orthorhombic GaLiS₄V in Imma, +2% equibiaxial strain in (100) / DFT-PBEsol / maximum first-shell bond length around sulfur: 2.549 angstrom / out-of-plane strain normal to (100): -2.351 %